WC gives RbNa₂Au₃BiSb in R3m (remark: doubtful: it includes the strain energy of another functional's geometry) an energy of mixing ΔE_mix (reference states: RbNa₂Au₃Bi₂ and RbNa₂Au₃Sb₂, both in space group R3̄m) of 1.201 meV atom⁻¹.